Calculated properties

c-BN, Mo substituting for B, charge +1, 2 unpaired electrons | r2SCAN + T-matrix (remark: not checked against measurements; the defect's scattering is probably a little low; a charged defect's resonance can depend on the cell's size; leaves out scattering by the defect's spin or reorientation) | first (lowest) phonon-scattering resonance frequency, from phase shifts, whether sharp or broad: 4.7 THz
amorphous GaZnO_x (Ga/Zn = 5/1), O atom (bonded to 3 Ga; 3.83 Å from the defect) at interstitial H (charge +1; as a hydroxyl; nearest metals Ga at 2.3 Å, Zn at 2.4 Å, Zn at 2.8 Å, Ga at 3.0 Å and Ga at 3.3 Å) | LAK on r2SCAN geometries (remark: such values missed their lab check; a learned potential made the glass) | nuclear quadrupole coupling constant C_Q of ¹⁷O: 5.55 MHz